DFT results

tetragonal Ir4 La2 Mg1 Sn3 in P-4m2 by r2SCAN meta-GGA -> mean Bader charge (La) 1.64 e, mean Bader charge (Mg) 1.55 e, mean Bader charge (Ir) -1.49 e, mean Bader charge (Sn) 0.37 e
Ti2Ni2GaSb in I-42d by r2SCAN meta-GGA -> mean Bader charge (Ti) 1.42 e, mean Bader charge (Ni) -1.09 e, mean Bader charge (Ga) -0.21 e, mean Bader charge (Sb) -0.46 e
triclinic C8H12Cl2N4Zn in P-1 by r2SCAN+rVV10 -> mean Bader charge (Zn) 1.22 e, mean Bader charge (C) 0.45 e, mean Bader charge (N) -1.26 e, mean Bader charge (H) 0.14 e, mean Bader charge (Cl) -0.71 e
orthorhombic C4 Er4 Ni13 in Cmmm by r2SCAN meta-GGA -> mean Bader charge (Er) 1.64 e, mean Bader charge (Ni) -0.20 e, mean Bader charge (C) -0.98 e
orthorhombic Bi1 S3 Sb1 in Pnma by r2SCAN+rVV10 -> mean Bader charge (Bi) 1.35 e, mean Bader charge (Sb) 1.28 e, mean Bader charge (S) -0.88 e
orthorhombic Ga2 Pd5 in Pnma by r2SCAN meta-GGA -> mean Bader charge (Pd) -0.28 e, mean Bader charge (Ga) 0.69 e
tetragonal Hf2 Mg2 O7 Sr1 in I4/mmm by r2SCAN meta-GGA -> mean Bader charge (Sr) 1.65 e, mean Bader charge (Mg) 1.75 e, mean Bader charge (Hf) 2.68 e, mean Bader charge (O) -1.50 e
hexagonal Co6 Ta1 W1 in P-6m2 by r2SCAN meta-GGA -> mean Bader charge (Ta) 1.27 e, mean Bader charge (W) 0.67 e, mean Bader charge (Co) -0.32 e